Simulation summary

With r2SCAN+rVV10, we obtain for the Mössbauer signal from 121Sb nuclei in CuSbF5 (C2/c) an isomer shift against InSb (Sb) of -6.76 mm/s, a quadrupole coupling (Sb) of 13.43 mm/s, a field gradient Vzz (Sb) of -30.6 ×10²¹ V/m² and a field gradient's asymmetry (Sb) of 0.05.
With DFT (r2SCAN), we obtain for PdCaBaO3 (C2/m) a field gradient Vzz (Ba) of -7.77 ×10²¹ V/m², a field gradient's asymmetry (Ba) of 0.28, a quadrupole coupling size (Ba) of 44.4 MHz, a highest NQR line (Ba) of 22.5 MHz, a field gradient Vzz (Ca) of -2.10 ×10²¹ V/m² and a field gradient's asymmetry (Ca) of 0.08.
With DFT (r2SCAN), we obtain for Nb3Ti2Hf2 (R-3m) a mean Bader charge (Hf) of 0.46 e, a mean Bader charge (Ti) of 0.61 e and a mean Bader charge (Nb) of -0.71 e.
With DFT (r2SCAN), we obtain for EuBCO (Cu3EuBa2O7) a states at the Fermi level per eV per atom of its element (Ba 5d) of 0.014, a states at the Fermi level per eV per atom of its element (Eu 5d) of 0.010, a states at the Fermi level per eV per atom of its element (Eu 4f) of 0.18, a states at the Fermi level per eV per atom of its element (Cu 3d) of 0.32 and a states at the Fermi level per eV per atom of its element (O 2p) of 0.22.
With r2SCAN shifted to the HSE06 gap, we obtain for Ga2TlF9 (P321) an onset of direct absorption at 1 per μm of 5.47 eV, a computed onset above band gap of 0.15 eV, an onset of direct absorption at 10 per μm of 5.89 eV, a direct absorption at 589 nm of 0.00 per μm and an efficiency of an ideal solar cell 0.5 μm thick by direct absorption of 0.0 %.
Calculations on SnAuAg2S4 (I-42m) with DFT (r2SCAN) yield a states at the Fermi level per eV per atom of its element (Ag 4d) of 0.47, a states at the Fermi level per eV per atom of its element (Au 5d) of 0.91, a states at the Fermi level per eV per atom of its element (Sn 5s) of 0.016, a states at the Fermi level per eV per atom of its element (Sn 5p) of 0.050 and a states at the Fermi level per eV per atom of its element (S 3p) of 0.89.
With DFT (r2SCAN), we obtain for ZnNi3Sr2Ge4 (P-4m2) an interband ε2 (3 eV) of 8.2 and an interband ε2 (5 eV) of 7.7.
With DFT (r2SCAN), we obtain for Ni2Zr4N (Fd-3m) a volume of 16.1 Å³ per atom.
With r2SCAN+rVV10, we obtain for OsAc3Br3 (P21/m) an electrons per atom (filled shells, Ac 6d) of 1.9, a band centre from the Fermi level (filled shells, Ac 6d) of -2.84 eV, an electrons per atom (filled shells, Ac 5f) of 0.3, a band centre from the Fermi level (filled shells, Ac 5f) of -3.02 eV, an electrons per atom (filled shells, Os 5d) of 7.0 and a band centre from the Fermi level (filled shells, Os 5d) of -1.92 eV.
With r2SCAN+rVV10, we obtain for Sr2KCs2Cl7 (I4/mmm) an electron density of states mass of 0.46 m_e, an effective density of conduction states at 300 K of 7.8e+18 per cm³, a distance to the next conduction band of 0.62 eV, a hole mass of 6.6 m_e, a hole density of states mass of 9.3 m_e and an effective density of valence states at 300 K of 7.1e+20 per cm³.
With r2SCAN+rVV10, we obtain for IrNiBa2 (R3m) a formation energy of -0.16 eV per atom.
With r2SCAN+rVV10, we obtain for C10H14N3O8P (P-1) a mean Bader charge (C) of -0.04 e, a mean Bader charge (H) of 0.15 e, a mean Bader charge (P) of 2.75 e, a mean Bader charge (O) of -0.67 e and a mean Bader charge (N) of 0.33 e.
With DFT (r2SCAN), we obtain for Au2Ti6ON (Fm-3m) a colour CIELAB (L*) of 80, a colour CIELAB (a*) of -7, a colour CIELAB (b*) of 7 and a colour CIELAB (C*) of 10.
With DFT (r2SCAN), we obtain for ZrZnTe2 (Amm2) an electrons per atom (filled shells, Zn 3d) of 10, a band centre from the Fermi level (filled shells, Zn 3d) of -7.72 eV, an electrons per atom (filled shells, Zr 4d) of 3.2, a band centre from the Fermi level (filled shells, Zr 4d) of -2.82 eV, an electrons per atom (filled shells, Te 5s) of 1.8 and a band centre from the Fermi level (filled shells, Te 5s) of -12.13 eV.
Calculations on AgCuSc2 (P4/mmm) with DFT (r2SCAN) yield a bulk modulus of 92 GPa.
Calculations on Pd12Cr3V (P4/mmm) with DFT (r2SCAN) yield a net magnetic moment of 0.00 μB per atom.